First-principles data

r²SCAN run on rhombohedral strontium titanate(0001) (No. 148) finished: surface energy = 0.78 J/m2
r²SCAN run on triclinic N₄₀PdSi₂₉(010) (No. 1) (remark: may be polar) finished: surface energy = 2.29 J/m2
r²SCAN run on cubic Cu₃Sb₄Tm₃ (No. 220) finished: density = 9.25 g/cm³, energy above competing phases = 7 meV/atom
r2SCAN+rVV10 run on double perovskite LiBa2ReO6 (Fm-3m) finished: density = 7.10 g/cm³, energy above competing phases = -99 meV/atom, cohesive energy = 5.77 eV/atom
r²SCAN run on tetragonal Mn₄NdSi₂(211) (No. 136) finished: surface energy = 1.53 J/m2
GW (G0W0 from HSE06) run on monoclinic Hg₂Se₃Zn (No. 9), start: HSE06 finished: calculated band gap = 0.77 eV
r²SCAN run on FeB-type hafnium monoboride(210) (No. 62) finished: work function = 3.93 eV
r²SCAN run on hexagonal Hf₄InN₃(0001) (No. 194) finished: surface energy = 1.87 J/m2
r²SCAN run on monoclinic Cs₁₂GaHg₁₂Sb₁₁Se₃₆(111̄) (No. 8) (remark: perhaps lowered by a distortion) finished: surface energy = 0.13 J/m2
HSE run on monoclinic BaCu₃Se₃ (No. 12) finished: calculated band gap = 0.00 eV
r²SCAN run on Sc2Mg5In (Amm2), (100) surface finished: surface energy = 0.91 J/m2
r²SCAN run on hexagonal Co₅Si₃ (No. 193) finished: largest atomic moment = 1.06 μB, magnetisation = 0.63 T, size of the spin polarisation at Fermi level = 53 %, lead of parallel spins over the best other order = 31 meV per magnetic atom